Calculated properties

Task: estimate the r2SCAN+rVV10 result for a (110) slab of indium gallium antimonide In7GaSb8 in F-43m.
Answer: surface energy 0.56 J/m²

Q: What does r2SCAN meta-GGA give for a (110) slab of sodium indium telluride NaInTe2 in I4/mcm?
A: The surface energy is 0.15 J/m².

Task: estimate the r2SCAN meta-GGA result for a (40-3)-oriented B2 C4 O1 Th4 surface in C2/m.
Answer: surface energy 1.45 J/m²

Task: estimate the r2SCAN meta-GGA result for a (110) slab of lithium lanthanum copper oxide LiLa4CuO8 in Cmmm.
Answer: surface energy 0.98 J/m²

Task: estimate the r2SCAN meta-GGA result for a (131)-oriented intermetallic PdAg5 surface in Cmmm.
Answer: surface energy 1.01 J/m²

Task: estimate the r2SCAN+rVV10 result for a (20-21)-oriented intermetallic Ta2Be3Zn surface in P6_3/mmc.
Answer: surface energy 2.92 J/m²

Task: estimate the r2SCAN+rVV10 result for a (100) slab of potassium gold selenide KAuSe2 in P4/mbm.
Answer: surface energy 0.31 J/m²

Q: What does r2SCAN meta-GGA give for a (001)-oriented tetragonal BaO2 surface in I4/mmm?
A: The surface energy is 0.34 J/m².

In the lab, W (Im-3m) shows a mean surface energy of 2.8 J/m² (solid-vapor surface).
Task: estimate the r2SCAN meta-GGA result for the (211) surface of W in Pm-3n.
Answer: surface energy 3.79 J/m²

Task: estimate the r2SCAN meta-GGA result for a (101) slab of yttrium titanium nitride Y3Ti2N4 in C2/m.
Answer: surface energy 1.53 J/m²

Task: estimate the r2SCAN meta-GGA result for the (111) surface of YAu8Al4 in I4/mmm.
Answer: surface energy 1.04 J/m²

Task: estimate the r2SCAN+rVV10 result for the (10-11) surface of LaAgZnAs2 in P3m1.
Answer: surface energy 0.66 J/m²

Q: What does r2SCAN meta-GGA give for the (104) surface of V13Re2 in P-1?
A: The surface energy is 2.86 J/m².

Q: What does r2SCAN meta-GGA give for the (110) surface of NbSbO5 in Cc?
A: The surface energy is 0.79 J/m².

Task: estimate the r2SCAN meta-GGA result for a (01-12)-oriented intermetallic Li4Sn surface in R-3m.
Answer: surface energy 0.47 J/m²

Task: estimate the r2SCAN meta-GGA result for a (111) slab of calcium lanthanum copper fluoride Ca2LaCuF8 in I4/mmm.
Answer: surface energy 0.51 J/m²

Task: estimate the r2SCAN meta-GGA result for a (0001) slab of iron zinc carbide Fe3ZnC in R-3m.
Answer: surface energy 2.35 J/m²

Q: What does r2SCAN meta-GGA give for a (110)-oriented antiperovskite Er3InN surface?
A: The surface energy is 1.55 J/m².

Task: estimate the r2SCAN+rVV10 result for the (11-1) surface of Cu2In2Se3S in C2.
Answer: surface energy 0.57 J/m²

Task: estimate the r2SCAN+rVV10 result for a (010)-oriented Ba4 O1 P2 surface in Cmce.
Answer: surface energy 0.56 J/m²

Q: What does r2SCAN+rVV10 give for a (310)-oriented intermetallic Ba8AuBi5 surface in I-4 (remark: may be polar)?
A: The surface energy is 0.60 J/m².

Task: estimate the r2SCAN meta-GGA result for a (012) slab of barium silver fluoride BaAg2F4 in Pnma.
Answer: surface energy 0.43 J/m²

Task: estimate the r2SCAN meta-GGA result for a (01-11)-oriented O2 S1 Tm2 surface in P-3m1.
Answer: surface energy 0.87 J/m²

Task: estimate the GGA-PBEsol result for a (100)-oriented intermetallic Li2SrAg2 surface in P4/mmm.
Answer: surface energy 0.68 J/m²

Q: What does r2SCAN meta-GGA give for a (111) slab of indium sulfide In11S16 in P-4m2?
A: The surface energy is 0.35 J/m².

Q: What does r2SCAN meta-GGA give for the (001) surface of Ca2LaRh in Pnma?
A: The surface energy is 0.65 J/m².

Task: estimate the r2SCAN+rVV10 result for a (10-2) slab of vanadium sulfide VS3 in P2_1/m (remark: may be polar).
Answer: surface energy 0.42 J/m²

Q: What does r2SCAN meta-GGA give for a (3-2-12)-oriented intermetallic Nb3Mo3AlSn surface in R3?
A: The surface energy is 2.47 J/m².

Q: What does r2SCAN meta-GGA give for a (20-1) slab of cesium indium sulfide CsIn5S8 in C2/m?
A: The surface energy is 0.25 J/m².

Task: estimate the r2SCAN meta-GGA result for a (010) slab of iron aluminum germanide Fe8Al2Ge in C2/m.
Answer: surface energy 2.05 J/m²

Task: estimate the r2SCAN meta-GGA result for a (131)-oriented intermetallic Ca3Au2Bi2 surface in Cmmm.
Answer: surface energy 0.59 J/m²

Task: estimate the r2SCAN meta-GGA result for a (210) slab of chromium cobalt silicide CrCoSi in Pnma.
Answer: surface energy 2.31 J/m²